Compound & Symmetry & Functional & Compression modulus [GPa] \\
\hline
lutetium copper oxide (LuCuO$_{2}$) & P6$_{3}$/mmc & r2SCAN & 136 \\
As7 Be8 Eu1 Na7 O32 Si1 & I$\bar{4}$ & r2SCAN & 67 \\
nickel iridium silicide (NiIrSi$_{4}$) & I4$_{1}$/amd & r2SCAN & 186 \\
praseodymium indium arsenide (Pr$_{9}$In$_{2}$As$_{8}$) & R$\bar{3}$m & r2SCAN+rVV10 & 72 \\
Ba2SrGe2O7 & I4/mmm & r2SCAN & 125 \\
bismuth selenide (Bi$_{2}$Se) & P$\bar{3}$m1 & r2SCAN+D4 & 34 \\
Ba1 C3 Hf12 N12 & C2/m & r2SCAN & 148 \\
barium manganese tantalum oxide (Ba$_{3}$MnTa$_{2}$O$_{9}$) & P$\bar{3}$m1 & r2SCAN & 148 \\
Ge1 O16 Si7 & P3$_{1}$21 & r2SCAN & 40 \\
orthorhombic LaVO$_{3}$ & - & r2SCAN & 178 \\
B2 O6 Sr3 & R$\bar{3}$c & r2SCAN & 79 \\
InW2O6 & Ima2 & r2SCAN & 105 \\